DFT results

Compound  Space group  System  Functional  Remark  Result
amorphous SiO2 with one OH group to six Si (modelled as Si36O75H6)  -  one NH3 molecule, at one cell's lowest site, centred 2.52 Å from the nearest atom of the undisturbed glass, closest contact N to H 1.65 Å  PBE0-D3(BJ) on r2SCAN+rVV10 geometries  not checked against measurements; the glass is a bond-switching model  solution energy (from the free gas, negative if bound) -0.76 eV
MoSi2  I4/mmm, #139  Ta substituting for Si (Ta_Si)  r2SCAN  not checked against measurements; may not be converged with the cell's size  solution energy (against bulk Ta and bulk Si) 2.32 eV